Computed values

## SrCa2WN4 in Pmn2_1, Ag-for-Sr substitution (Ag_Sr), 1 in 4
BLYP results
calculated width of the largest electronic gap close to E_F: 2.411 eV
calculated E_gap (HOMO-LUMO): 0.129 eV

## Hf2NiAsP in P6_3/mmc, Ag-for-Ni substitution (Ag_Ni), 1 in 6
GGA-PBEsol results
remark: doubtful
substitution energy: 2.93 eV

## stishovite (SiO2), (100)-oriented surface, 8.4 Å film
r²SCAN results
ionization potential (IP): 9.10 eV
measured: SiO2 (amorphous): ionisation energy = 9.4 eV

## LaYBi in P4/nmm, neutral vacancy on the La sublattice (V_La), 24-atom cell
HSE results
electronic density of states near the Fermi level (within about 0.4 eV): 0.705 states/eV per atom